| crystal | symmetry | system | functional | remark | result |
|---|---|---|---|---|---|
| OH-terminated amorphous SiO2 (4.1 OH nm⁻²) | - | band of the Si-O stretch of OH bonded to Ru and Si (one mode per cell) at the reacting site before the step O-H* + O-Ru(EtCp)* → (O)2Ru* + EtCpH (earlier: Ru(EtCp)(dmpd) binds at O-H and loses dmpd as Hdmpd; dmpd = 2,4-dimethylpentadienyl), cell area 1.5 nm² | PBEsol | such values missed their lab check in r2SCAN+rVV10; one small patch, and a learned potential made the glass | wave number (harmonic) 853 cm^-1 |
| pristine NiSi(010) in the Pnma setting with b as the smallest lattice parameter | - | surface Si atom (bonded to 4 Ni and Si, and to O of the adsorbate; 0.1 Å above the adsorbate-free surface's top heavy atom; one of 2 alike) beside intact adsorbed SO2, areal coverage of 0.89 per square nanometer | r2SCAN on r2SCAN+rVV10 geometries | the thin slab distorts; the surface is metastable, as it has a lower form | ground-state partial charge on Si from Bader analysis 0.97 e; Q_Bader of Si (final state, incl. core-hole charge) 0.31 e |
| arsenic triselenide (As2Se3) | C2/m | vanadium replacing As, 4i lattice site, nearest-neighbour shell of 6 Se atoms, mean separation 2.68 Å | r2SCAN+rVV10 | - | minimum V–Se interatomic distance in charge state -2 2.46 angstrom; off-centre displacement of the V atom at charge -2 0.22 angstrom; minimum V–Se interatomic distance in charge state -3 2.57 angstrom; off-centre displacement of the V atom at charge -3 0.20 angstrom |
| the reaction Ru(acac)3* → Ru(CH3C(O)CHC(CH2)O)(acac)2* + H* on Ru(0001) precovered with 23.9 B per nm² | - | 1.59 nm² cell, acac: acetylacetonate | RPBE//rev-vdW-DF2 | the surface itself rearranges; the layer rearranges into a lower form than its reference; the search may have missed a lower arrangement of the layer; the reactant is unbound in this method, so this means little | activation energy from the adsorbed reactant 1.40 eV |
| Hf0.5Zr0.5O2/SiO2 on Si(001) | - | Si atom (bonded to 4 O at 1.60 to 1.68 Å; 4.1 Å from the defect's centre; 0.9 Å into the amorphous SiO2 from the SiO2/Hf0.5Zr0.5O2 interface nearest the channel's lower face) at interstitial H (charge +1; 1.2 Å into the amorphous SiO2 from the SiO2/Hf0.5Zr0.5O2 interface nearest the channel's lower face) in a stack | r2SCAN ΔSCF on HSE06 geometries | atoms' shifts narrowly missed their lab check; one small model of the interface; a final state kept from drawing electrons into an empty level; the frozen core made Si's shifts 12% too large in test molecules | Si 2p core-level shift relative to the same atom in the defect-free structure 0.26 eV |
| hafnium oxide (HfO2) | Pca21 | N–F complex (N(O)–F(O)), charge +1, spin 1/2, on the O site with 3 Hf at a mean 2.10 Å and the O site with 3 Hf at a mean 2.10 Å, about C1 symmetry, nucleus: Hf with 5 O at 2.03 to 2.20 Å, 1 N at 2.16 Å and 1 F at 2.34 Å, 2.16 Å from the atom with the most spin | DD-PBE0 on HSE06 geometries | the electron may be partly the host's own; the isotropic part lacks core polarization | A_iso(¹⁷⁷Hf) -16.5 MHz; ¹⁷⁷Hf dipolar HFC A_dip (A∥ = A_iso + 2A_dip) -0.75 MHz |
| amorphous In-Zn-O with In:Zn = 5:1 | - | In atom (with a share of the trapped electrons; neighbours O at 2.14, 2.18, 2.23, 2.32 and 2.45 Å; nearest metal In at 3.03 Å; 2.69 Å from the defect) at interstitial H (charge -1; as a hydroxyl; nearest metals In at 2.6 Å, In at 2.7 Å, In at 2.7 Å, In at 3.0 Å and In at 3.1 Å) | HSE06 ΔSCF on r2SCAN geometries | not checked against measurements; a learned potential made the glass; it may ionize in a larger cell; metals trap two of the electrons, and in HSE06 such forms are almost never as stable as charge +1; includes a lasting rearrangement of the glass; without the cell's charged background, about 0.2 eV higher per unit of positive charge | indium 3d core-level binding energy minus its mean value in the film without defects -0.65 eV |
| hafnium disulfide (HfS2) | P-3m1 | 1T polytype, shear on the (0001) plane along [2-1-10], all other stress components relaxed | rev-vdW-DF2 | the same calculation in r2SCAN+rVV10 missed its lab check; the indices depend on the axes' setting, which may be turned 180° about c from the usual one | ideal shear strength τ_max (first peak of true stress vs. strain) 0.55 GPa |
| amorphous In-Zn-O with In:Zn = 1:2 | - | O atom (bonded to 1 In and 3 Zn; 2.57 Å from the defect) at an O vacancy with one H 2.5 Å away (charge -1; as H on metal; the missing O was bonded to 1 In and 3 Zn; the metals nearest to the vacant site are In at 1.6 Å, Zn at 1.8 Å, Zn at 1.8 Å, Zn at 2.1 Å and In at 3.4 Å) | HSE06 on r2SCAN geometries | such values missed their lab check; a learned potential made the glass; it may ionize in a larger cell; metals trap two of the electrons, and in HSE06 such forms are almost never as stable as charge +1 | NQCC C_Q for ¹⁷O 2.17 MHz |
| MgSiO3 glass | - | reaction Mg-O + H2 → Mg-H + H-O of one molecule with one Mg-O bond, at one 2.21 Å bond picked as typical, with the attacked Mg bonded to 5 O, and the leaving O to 2 Si and 1 Mg at angles of 90° and 120° to the bond, before the molecule comes | r2SCAN+rVV10 | a learned potential made the glass | q_Bader(attacked Mg) 1.72 e; partial charge (Bader) on the leaving O -1.65 e |
| zirconium silicate (ZrSiO4) | I41/amd | oxygen divacancy (V(O)–V(O)), charge -3, spin 1/2, about C1 symmetry, nucleus: O with 1 Si at 1.71 Å and 2 Zr at 2.12 to 2.20 Å, 3.9 Å from the atom with the most spin | PBEsol on HSE06 geometries | - | a_iso(¹⁷O) 4.38 MHz; ¹⁷O dipolar hyperfine coupling T (A∥ = a_iso + 2T) -1.10 MHz; ¹⁷O NQCC -2.74 MHz; atomic spin population (Voronoi partitioning) 0.001 electrons |
| zinc-blende gallium arsenide | F-43m | W replacing Ga (W(Ga)), charge 0, spin 1/2, about D2d symmetry, nucleus: As with 4 Ga at 2.45 to 2.46 Å, 4.7 Å from the atom with the most spin, mean of 4 alike | HSE06 | the ground state is unsure | quadrupole coupling constant e²qQ/h of ⁷⁵As -3.01 MHz; EFG asymmetry (Vxx − Vyy)/Vzz 0.44; atomic spin population (Voronoi partitioning) 0.000 electrons |